Computed values

Calculations on a (11-20)-oriented BaHfAs2 surface [P63/mmc, No. 194] (10.0 Å thin film) with HSE06 (remark: doubtful) yield an electron affinity of 3.15 eV.
With r²SCAN-L, we obtain for a free-standing 2D crystal of CaSn2Br6 [C2/m, No. 12] (layer count 3) an electron affinity of 3.92 eV.